| crystal | symmetry | functional | remark | result |
|---|---|---|---|---|
| rhombohedral Ba2AlTeO6 | R-3m, no. 166 | r2SCAN | - | gap slope with pressure -33.5 meV/GPa; theoretical gap slope with log volume 4.06 eV; theoretical least direct gap slope with log volume 3.40 eV; hydrostatic bulk modulus 121 GPa |
| trigonal Sn2MoO6 | P321, no. 150 | r²SCAN+U shifted to the HSE06 gap | - | refractive index at 589 nm (across c) 2.35; refractive index at 589 nm (along c) 2.21 |
| tetragonal HfTiZn | I4mm, no. 107 | r2SCAN | metallic, and in good metals electrons carry most of the heat | bulk over shear modulus 1.88; longitudinal sound speed 4.73 km/s; transverse sound speed 2.64 km/s; mean sound speed 2.94 km/s; Debye temperature 335 K; minimum lattice thermal conductivity 0.82 W/(m K) |
| hexagonal AmReH9 | P6_3/mmc, no. 194 | r2SCAN | - | mean Bader charge (Am) 1.60 e; mean Bader charge (Re) 1.24 e; mean Bader charge (H) -0.32 e |